Calculations on Nb2TaN3 in Cm, #8 with DFT-PBE yield a mean distance from N to its 6 nearest neighbours of 2.236 Å.